Computed values

| formula | space group | system | functional | result |
|---|---|---|---|---|
| TaPtAs2Br2 | Pm, No. 6 | ε = +1% along [010], all other strain components zero | PBE+D3(BJ) | density of states N(E) averaged over approximately E_F ± 0.2 eV 0.384 states/eV per atom |
| PbCdS2 | P3m1, No. 156 | P = 4.5 GPa | PBE0 | calculated band gap 2.16 eV |
| HfNbCrN3 | P3m1, No. 156 | - | SevenNet-l3i5 (machine-learned potential) | bulk modulus K 197 GPa |
| Sc3InN4 | R-3m, No. 166 | +2.4% [0001] uniaxial strain | WC | m_e* 0.40 m0 |